wurtzite AlN, O dopant on a N site adjacent to a Sc dopant on an Al site, charge +1, atom: O with 3 Al at 1.91 to 1.93 Å and 1 Sc at 2.10 Å, part of the defect by HSE06 ΔSCF on r²SCAN geometries (remark: such values missed their lab check) => core-level O 1s binding-energy shift (relative to O on N's site at charge +1) -0.22 eV
bixbyite Sc2O3, F dopant on an O site adjacent to a Zr dopant on a Sc site, lowest-energy structure taken separately for each charge by HSE06 (remark: the supercell may bias an open shell's anisotropy; not checked against measurements) => change in formation energy at a hydrostatic volume change of -1.5% (charge +1, Fermi level at the valence band top) 89 meV, change in formation energy at a hydrostatic volume change of +1.5% (charge +1, Fermi level at the valence band top) -88 meV, change in formation energy at -2% biaxial strain in the (001) plane in the most favourable orientation (charge +1, Fermi level at the valence band top) 190 meV, change in formation energy at +2% biaxial strain in the (001) plane in the most favourable orientation (charge +1, Fermi level at the valence band top) -56 meV, change in formation energy at -1% strain under uniaxial stress along [110] in the most favourable orientation (charge +1, Fermi level at the valence band top) 27 meV, change in formation energy at +1% strain under uniaxial stress along [110] in the most favourable orientation (charge +1, Fermi level at the valence band top) -21 meV
amorphous oxide with a metal composition of In:Ga:Zn = 3:1:1, O atom (neighbours In at 2.11 Å (which has 6 O), In at 2.11 Å (5 O), In at 2.17 Å (6 O), In at 2.58 Å (4 O); 3.72 Å from the defect) at an O vacancy holding one H (charge -1; as H on metal; the missing O was bonded to 2 In and 2 Zn; nearest metals Zn at 1.9 Å, In at 2.2 Å, In at 2.3 Å, Zn at 2.3 Å and Zn at 3.0 Å) by r2SCAN (remark: not checked against measurements; a learned potential made the glass; it may ionize in a larger cell; metals trap two of the electrons, and in HSE06 such forms are almost never as stable as charge +1; without the cell's charged background, about 0.2 eV higher per unit of positive charge; with the core hole its sign may differ) => initial-state O 1s binding-energy shift (relative to its element's mean in the defect-free film) -0.01 eV, initial-state O 1s binding-energy shift (relative to the same atom without the defect) -0.28 eV
aminated monoclinic HfO2(001) with 3.8 bridging NH2 and 3.8 bridging OH per square nanometre, band of the scissor of NH2 bonded to two Hf (2 modes per cell) at the reacting site after the step N-H* + HfCl4 → N-HfCl3* + HCl, cell area 1.1 nm² by r²SCAN+rVV10 (remark: not checked against measurements; the product may have lower forms) => infrared intensity (per cell, field normal to the surface) 24 km/mol
β-Ga2O3, Ti dopant on a Ga site adjacent to the O self-interstitial, q = +1, sites: Ga (6 O at 1.94–2.07 Å) and O (3 Ga at 1.84–1.94 Å) by r2SCAN => Bader charge of O (one atom 3.7 Å from the defect's centre) -1.30 e, Bader charge of O (one atom 3.8 Å from the defect's centre) -1.29 e, Bader charge of Ga (one atom 3.9 Å from the defect's centre) 2.00 e
amorphous InZnO_x (In/Zn = 1/2), Zn atom (with a share of the trapped electrons; neighbours O at 1.90, 1.94 and 1.99 Å; nearest metal In at 2.54 Å; 2.31 Å from the defect) at interstitial H (charge -1; as a hydroxyl; nearest metals Zn at 2.3 Å, Zn at 2.5 Å, In at 2.6 Å, In at 2.6 Å and In at 2.8 Å) by HSE06 ΔSCF on r²SCAN geometries (remark: not checked against measurements; a learned potential made the glass; it may ionize in a larger cell; metals trap two of the electrons, and in HSE06 such forms are almost never as stable as charge +1; includes a lasting rearrangement of the glass; without the cell's charged background, about 0.2 eV higher per unit of positive charge) => core-level Zn 2p binding-energy shift (relative to its element's mean in the defect-free film) -0.59 eV
Zr/MgO(100) (single adatom, bare surface) by PBEsol (remark: the same calculation in r2SCAN+rVV10 missed its lab check on barriers; functionals disagree on its spin) => hopping diffusion barrier in the easiest direction 0.700 eV
transition state 4 for H3PO4-mediated Si-N bond scission in Si(NH2)2(OH)-NHSiH3, a cluster model of SiN_x, in aqueous solution, no further explicit waters, etchant at 1 mol/L, associative path; at this point: Si-N breaks by ωB97M-V/SMD//B3LYP-D4 => Si-N Wiberg bond order (bond to the leaving group) 0.07, intrinsic atomic orbital charge on the central Si 1.87 e, intrinsic atomic orbital charge on the leaving N -1.01 e